r2SCAN gives LaYRh4Si4 (space group P4/mmm, #123) an interband ε2 at 0.5 eV of 54, an interband ε2 at 0.75 eV of 42, an interband ε2 at 1 eV of 33, an interband ε2 at 1.25 eV of 23, an interband ε2 at 1.5 eV of 20 and an interband ε2 at 2 eV of 15.
r2SCAN gives Ni2IrPd (space group R-3m, #166) a ρλ along the worst axis of 13.0 ×10⁻¹⁶ Ω m².
r2SCAN predicts that CdNpF6 (space group R-3) has an energy above the convex hull of 54 meV per atom, an E_coh of 4.72 eV per atom, a mass density of 5.43 g/cc and a formation energy per atom including spin-orbit coupling of -3.380 eV per atom.
HSE06 gives Ni2Pd3O8 (space group C2/m, #12) a calculated band gap of 2.43 eV.
r²SCAN+rVV10 gives Sr2PuCl8 (space group C2/m, #12) a nearest-neighbour Pu–Cl distance of 2.54 angstrom and a nearest-neighbour Sr–Cl distance of 2.85 angstrom.
r²SCAN+U gives CuMg14CoO16 (space group Pmmm, #47) a magnetic moment of 0.00 μB per atom.
r2SCAN predicts that La5Mg4Ga (space group P4/mmm, #123) has a number of 5d electrons per lanthanum atom in filled states of 2.6, a band center ε_5d − EF of occupied La states of -1.20 eV, a number of 4f electrons per lanthanum atom in filled states of 0.1, a band center ε_4f − EF of occupied La states of -0.71 eV, a number of 4s electrons per gallium atom in filled states of 1.2 and a band center ε_4s − EF of occupied Ga states of -5.97 eV.
r²SCAN+U shifted to the HSE06 gap gives Li2Ni(PO4)F (space group Pnma, #62) a n∞ of 1.63, a high-frequency dielectric constant ε∞ of 2.65, an index of refraction at 589 nm of 1.64, a zero-frequency electronic birefringence Δn(0) of 0.002, an optical anisotropy Δn (589 nm) of 0.003 and a V-number of 67.
HSE06 predicts that RbTlSnF6 (space group P-31c, #163) has a calculated smallest valence-to-conduction band separation at the same k-point of 5.29 eV, a bandgap calculated with spin–orbit coupling (SOC) of 5.01 eV and a calculated minimum direct band gap with spin-orbit coupling of 5.12 eV.
r2SCAN gives Pd8Ga2Ge (space group C2/m, #12) an interband ε2 at 3 eV of 11 and an interband ε2 at 5 eV of 6.1.
r²SCAN+rVV10 predicts that K4CuAuSb2 (space group C2/m) has a volume of 32.1 Å^3/atom.
r2SCAN gives TaRhIrCu (space group F-43m) a Ta 5d partial density of states at the Fermi level per eV per Ta atom of 0.17, a Rh 4d partial density of states at the Fermi level per eV per Rh atom of 0.18, an Ir 5d partial density of states at the Fermi level per eV per Ir atom of 0.16 and a Cu 3d partial density of states at the Fermi level per eV per Cu atom of 0.027.